Calculated properties

Ca$_{0.2}$Sr$_{0.8}$Ni$_{4}$O$_{8}$ [No. 166], configurationally random alloy by r²SCAN+U => mean sizes of spin moments in atomic spheres (Ni) 0.43 μB
Gd$_{0.125}$Y$_{0.875}$VO$_{4}$ [No. 141], configurationally random alloy by r2SCAN => mean sizes of spin moments in atomic spheres (Gd) 6.87 μB
NbSeS [No. 194], configurationally random alloy by r²SCAN+rVV10 => mean sizes of spin moments in atomic spheres (Nb) 0.43 μB
Ni$_{0.75}$Ag$_{2.25}$Pt [No. 221], configurationally random alloy by r2SCAN => mean sizes of spin moments in atomic spheres (Ni) 0.98 μB, mean sizes of spin moments in atomic spheres (Pt) 0.09 μB
Co0.5Rh1.5MnSn [Fm-3m], random alloy by r2SCAN => mean sizes of spin moments in atomic spheres (Co) 1.49 μB, mean sizes of spin moments in atomic spheres (Rh) 0.39 μB, mean sizes of spin moments in atomic spheres (Mn) 3.86 μB
Gd$_{0.25}$Sc$_{0.75}$AlO$_{3}$ [No. 62], configurationally random alloy by r2SCAN => mean sizes of spin moments in atomic spheres (Gd) 6.82 μB
GdV0.75Ti0.25O3 [Pnma], random alloy by r²SCAN+U => mean sizes of spin moments in atomic spheres (Gd) 6.83 μB, mean sizes of spin moments in atomic spheres (V) 1.69 μB, mean sizes of spin moments in atomic spheres (Ti) 0.10 μB
Zr$_{2}$Co$_{0.75}$Ir$_{0.25}$ [No. 140], configurationally random alloy by r2SCAN => mean sizes of spin moments in atomic spheres (Co) 0.89 μB
Y$_{0.933}$Ni$_{0.067}$N [No. 225], configurationally random alloy by r2SCAN => mean sizes of spin moments in atomic spheres (Ni) 1.38 μB
Cu$_{2}$Zn$_{0.25}$Fe$_{0.75}$SiS$_{4}$ [No. 31], configurationally random alloy by r2SCAN => mean sizes of spin moments in atomic spheres (Fe) 3.21 μB
Bi$_{2}$Fe$_{2}$Al$_{2}$O$_{9}$ [No. 55], configurationally random alloy by r²SCAN+U => mean sizes of spin moments in atomic spheres (Fe) 3.84 μB, mean sizes of spin moments in atomic spheres (O) 0.07 μB
Ti2.25Fe0.75AlC [Pm-3m], random alloy by r2SCAN => mean sizes of spin moments in atomic spheres (Fe) 2.49 μB, mean sizes of spin moments in atomic spheres (Ti) 0.09 μB
Ni$_{0.875}$Cu$_{0.125}$WO$_{4}$ [No. 13], configurationally random alloy by r²SCAN+U => mean sizes of spin moments in atomic spheres (Ni) 1.70 μB, mean sizes of spin moments in atomic spheres (Cu) 0.71 μB
Gd$_{2}$Ti$_{0.5}$Sn$_{1.5}$O$_{7}$ [No. 227], configurationally random alloy by r2SCAN => mean sizes of spin moments in atomic spheres (Gd) 6.85 μB
Hf$_{0.875}$Mo$_{0.125}$O$_{2}$ [No. 14], configurationally random alloy by r2SCAN => mean sizes of spin moments in atomic spheres (Mo) 1.06 μB
Mn0.75Sc0.25IrSi [Pnma], random alloy by r2SCAN => mean sizes of spin moments in atomic spheres (Mn) 3.88 μB, mean sizes of spin moments in atomic spheres (Ir) 0.05 μB
Sr$_{3}$V$_{1.75}$Ti$_{0.25}$O$_{7}$ [No. 139], configurationally random alloy by r²SCAN+U => mean sizes of spin moments in atomic spheres (V) 0.73 μB
Ni0.25Mg0.75O [Fm-3m], random alloy by r²SCAN+U => mean sizes of spin moments in atomic spheres (Ni) 1.68 μB
Ta0.5Cr1.5AlC [P63/mmc], random alloy by r2SCAN => mean sizes of spin moments in atomic spheres (Cr) 1.52 μB, mean sizes of spin moments in atomic spheres (C) 0.07 μB
Sc$_{0.5}$V$_{0.5}$N [No. 225], configurationally random alloy by r2SCAN => mean sizes of spin moments in atomic spheres (V) 1.15 μB
Bi$_{2}$FeAl$_{3}$O$_{9}$ [No. 55], configurationally random alloy by r²SCAN+U => mean sizes of spin moments in atomic spheres (Fe) 3.85 μB
(La$_{0.75}$Gd$_{0.25}$)$_{2}$O$_{3}$ [No. 164], configurationally random alloy by r2SCAN => mean sizes of spin moments in atomic spheres (Gd) 6.85 μB
FePd0.75Ni0.25 [P4/mmm], random alloy by r2SCAN => mean sizes of spin moments in atomic spheres (Fe) 3.18 μB, mean sizes of spin moments in atomic spheres (Ni) 0.86 μB, mean sizes of spin moments in atomic spheres (Pd) 0.36 μB
Ni0.5Fe1.5GeO4 [Fd-3m], random alloy by r²SCAN+U => mean sizes of spin moments in atomic spheres (Fe) 3.47 μB, mean sizes of spin moments in atomic spheres (Ni) 1.71 μB, mean sizes of spin moments in atomic spheres (O) 0.06 μB